DFT results

Within HSE06-D3//r²SCAN+rVV10, HF on Ge(111) terminated by one H atom per surface Ge atom (undissociated, 0.80 molecules/nm²) (remark: not checked against measurements) is found to have an energy of adsorption, negative when adsorption is favorable of -0.14 eV.

B on Be's site in wurtzite BeO in P63mc (charge +1, no free-carrier scattering, averaged over directions) was studied in r²SCAN + T-matrix and Boltzmann transport (remark: this method missed its lab check on dopants that give free carriers; the defect's scattering is probably a little low), where its number density of defects degrading the 300 K lattice thermal conductivity by 10% equals 2.2e+19 cm⁻³ and its number density of defects degrading the 300 K lattice thermal conductivity by 50% equals 4.2e+20 cm⁻³.

Within scalar-relativistic r²SCAN, an isolated pair of neutral Al and Mn atoms (lowest electronic state found, relative to the separate atoms) (remark: not checked against measurements) is found to have a V(r = 0.45 Å) of 908.5 eV, a V(r = 0.5 Å) of 670.2 eV, a V(r = 0.6 Å) of 392.2 eV, a V(r = 0.7 Å) of 247.2 eV, a V(r = 0.8 Å) of 158.4 eV and a V(r = 0.9 Å) of 98.60 eV.

The reaction O-[C3H9Si]* + Hf(NEtMe)4 → O-Hf(NEtMe)3* + [C3H9Si]NEtMe (Hf(NEtMe)4 = tetrakis(ethylmethylamido)hafnium) at a full inhibitor layer of (dimethylamino)trimethylsilane (bound by SiMe3(NMe2) + H* → SiC3H9* + C2H7N; 2.8 per nm²), less one molecule per cell, on amorphous SiO₂ with 4.1×10¹⁴ OH/cm² (1.45 nm² surface unit cell) was studied in r²SCAN+rVV10 (remark: one patch of a glass that a learned potential made; the slab has a lower form), where its Bader charge on the reacting O atom in the transition state equals -1.64 e, its Bader charge on the reacting Si atom in the transition state equals 2.97 e, its Bader charge on the reacting Hf atom in the transition state equals 2.42 e and its Bader charge on the reacting N atom in the transition state equals -1.32 e.

Within r²SCAN+rVV10, wurtzite-type GaN ((0001) film, biaxial in-plane strain of 0%) (remark: not checked against measurements) is found to have a longitudinal sound velocity v_33^D of 8.17 km s⁻¹.

Within ωB97X-D3(BJ), the reactant-side complex along the gas-phase reaction path from MoOF₄ + Si(OH)₂(OSiH₃)₂ to MoO(OSi(OH)(OSiH₃)₂)F₃ + HF (singlet; second reactant: a molecular model of a geminal silanol; surface modeled: silica) is found to have a relative entropy at 298 K and 1 bar (vs. separated reactants) of -182.4 J/(mol K) and a q_Hirshfeld (first reactant fragment) of -0.09 e.

the intermediate complex on the reactant side of the transition state for the gas-phase insertion MoF₅ + SiCl₂ → Mo(SiCl₂F)F₄ (total electron spin 1/2) was studied in PBE0-D3(BJ)//ωB97X-D3(BJ) (remark: not checked against measurements), where its enthalpy at 298 K with respect to the infinitely separated reactants equals -90.0 kJ mol⁻¹.

Within PBEsol ΔSCF on r²SCAN+rVV10 geometries, an F atom (bonded to Ti, and to Al of the surface; one of 3 alike) of intact adsorbed TiF4 on bare NiAl(110) (coverage 1.08 per nm²) (remark: its lab check passed, but had no case like this) is found to have an E_B(F 1s) (E_F = 0, calibrated to one experimental line) of 685.17 eV.

The etch step (*Si)2SiF2 + HF(g) → (*Si)SiF3 + *SiH (HF breaking the Si-Si back bond; once the site has reacted with 1 HF) on Si(111):H with one H per top Si (surface unit cell of 1.15 nm²) was studied in rev-vdW-DF2//r²SCAN+rVV10 (remark: r2SCAN+rVV10 missed its lab check on barriers), where its ΔE‡ relative to the adsorbed state equals 1.23 eV, its TS energy relative to separated reactants equals 0.98 eV and its reverse activation energy equals 2.05 eV.

MoO2Cl2 adsorbed on a full inhibitor layer of trichloro(propyl)silane (bound by Si(nPr)Cl3 → SiC3H7* + 3 Cl*; 2.0 per nm²) on bare Mo(110) surface (10 Pa gas pressure, 1.54 nm² cell) was studied in transition-state theory on r²SCAN+rVV10 (remark: not checked against measurements; it binds more strongly between the inhibitors; rates may be too high at low temperature; with estimated vibrations), where its log10(equilibrium coverage) of the molecularly adsorbed species at 400 °C, as a fraction of sites and with reactions neglected equals -8.8.

gaseous Ga(vinyl)⁺ (doublet, cation of: vinylgallium) was studied in ωB97X-D3(BJ), where its central atom–ligand distance d(Ga–C) equals 2.029 angstrom.

(benzene)(1,3-cyclohexadiene)ruthenium adsorbed on TiN(111), with a full layer of NH in the places of the next N (undissociated, 1.08 molecules/nm²) was studied in r²SCAN+rVV10 (remark: not checked against measurements; an idealized termination), where its energy of adsorption, negative when adsorption is favorable equals -0.70 eV.